Within DFT (PBEsol), Cu6ZnGe (P-6m2) is found to have a shear modulus G of 50 GPa and a Young modulus of 134 GPa.
MgZn15V16O48 (P1, triclinic) was studied in r2SCAN+U, where its calculated band gap Eg equals 0.74 eV.
Within r2SCAN meta-GGA, Sn16PoS31 (R3m, rhombohedral) is found to have an E_form of -0.47 eV atom⁻¹.
The (20-1) surface of La3Pd7Ge4 (C2/m) was studied in r2SCAN meta-GGA (remark: on the Pd side of (20−1), S next to La, H to La and Pd), where its final-state energy for H2S dissociation onto adjacent sites (r2SCAN) equals -2.14 eV.
YSc2SbTe3 (P2_1/m, monoclinic) was studied in r2SCAN+rVV10, where its crystallographic density Dx equals 5.40 g/cc, its energy relative to competing phases equals 52 meV/atom, its cohesive energy of the solid equals 4.68 eV atom⁻¹ and its electronic DOS g(EF) equals 0.08 per eV per atom.
Within r2SCAN+rVV10, NaSnO(AsO4) (C2/c, monoclinic) is found to have a crystallographic density Dx of 4.90 g/cc, an energy relative to competing phases of -15 meV/atom and a cohesive energy of the solid of 4.54 eV atom⁻¹.
Within r2SCAN meta-GGA, the (110) surface of ScCu5Ga7 (Imm2, orthorhombic) is found to have an E_surf of 1.06 J m⁻².
LuYO2F2 (R3m, rhombohedral) was studied in r2SCAN meta-GGA, where its crystallographic density Dx equals 7.25 g/cc, its energy relative to competing phases equals 12 meV/atom and its cohesive energy of the solid equals 6.82 eV atom⁻¹.